[r2SCAN on HSE06 geometries] h-boron nitride (#194), substitutional magnesium impurity at the boron site paired with a boron-on-nitrogen antisite (Mg(B)–B(N)), at the measured lattice, charge 0, spin 1/2, about C1 symmetry, nucleus: B with 2 B at 1.60 to 1.61 Å, part of the defect and with the most spin: CQ(¹¹B) = -5.71 MHz, N↑ − N↓ in the atom's Voronoi cell = 0.541 electrons